## BaRh2GeAs (Fmm2)
BLYP results
DOS near EF (about ±0.4 eV): 0.521 states/eV per atom